Calculated properties

| Compound | Space group | Case | Theory | Remark | Result |
|---|---|---|---|---|---|
| fluorinated TiO<sub>2</sub> anatase (101) carrying 5.2 atop and 5.2 bridging F per square nanometre, after each of 2.6 O per square nanometre was replaced by 2 F | - | 1.16 nm² cell | r2SCAN+rVV10 | a rebuilt layer, which a real surface needn't reach | number of broken back bonds per cell 4 |
| α-quartz SiO<sub>2</sub> | P3<sub>2</sub>21, No. 154 | Ge<sub>Si</sub>–Sn<sub>Si</sub> center, net spin 1 μB at charge -1 and 0 μB at charge -2 | DFT-HSE06 | the same atoms are lower as another defect; such barriers missed their lab check, and real ones can be far lower | classical electron capture barrier at charge -1 from the configuration coordinate diagram 0.00 eV; Marcus-theory energy barrier to electron capture, initial charge -1 0.00 eV |